DFT (r2SCAN) predicts that MgGaF5 (space group P212121) has an average on-site harmonic force constant for magnesium of 184 N/m, an average on-site harmonic force constant for gallium of 376 N/m and an average on-site harmonic force constant for fluorine of 146 N/m.